Computed values

We ran PBEsol on rhombohedral Au6 Si1 (R$\bar{3}$) (remark: doubtful) and found that its length of lattice vector a is 11.66 Å and its avg. NN distance r$_{NN}$ is 2.562 Å.
When a (100)-oriented monoclinic Br4 Ca1 Rb2 surface (C2/m) (film thickness 12.2 Å) is calculated with HLE17, the electron affinity is 1.84 eV.
We ran HSE06 on LaAu4Sb (F-43m) (remark: doubtful) and found that its DOS near E$_F$ (about ±0.4 eV) is 0.245 states/eV per atom.
We ran optB86b-vdW on monoclinic Al3 N7 Sc4 (Cm) and found that its calculated widest DOS gap near the Fermi level E$_F$ is 0.569 eV and its calculated energy gap between occupied and unoccupied states is 0.569 eV.